Computed values

Q: What does r2SCAN+rVV10 give for h-BN-like AlN with 16.7% B substitution on the cation sublattice, layers constrained to be planar (clamped to the wurtzite phase's (0001) plane at +1% biaxial strain, one quasi-random Al40B8N48 cell) (remark: not checked against measurements)?
A: The energy relative to the wurtzite film is 326.9 meV per formula unit.

Task: estimate the HSE06 on r2SCAN geometries result for Sn-doped InGaZnO₄ (R3m, 25% of In sites substituted, 3.1×10²¹ cm⁻³) (crystal with Ga and Zn in separate layers, periodic array of neutral dopants, at the undoped r2SCAN lattice, no spin-orbit coupling) (remark: not checked against measurements).
Answer: band velocity relative to the undoped band's (corrected for the array's band folding, at the Fermi surface) 1.05, spectral weight kept by the unfolded band (at the Fermi surface) 93 %, share of the band on Sn (at the Fermi surface) 11 % and share of the band on the replaced atom before doping (at the Fermi surface) 5.7 %

Q: What does CCSD(T)//PBE0-D3(BJ) give for the gas-phase reaction SiH3(OtBu) → SiH3(OH) + Me2C=CH2 (remark: not checked against measurements)?
A: The activation enthalpy at 298 K (one step) is 241.3 kJ/mol.

Q: What does r2SCAN+rVV10//rev-vdW-DF2 give for the surface step Mo(OH)* + H* → Mo* + H₂O* on a Mo(110) surface (remark: the same calculation in rev-vdW-DF2 missed its lab check; the saddle is only one stage's, and another may be higher; DFT didn't follow the whole path)?
A: The activation barrier from the separately adsorbed reactants is 1.52 eV.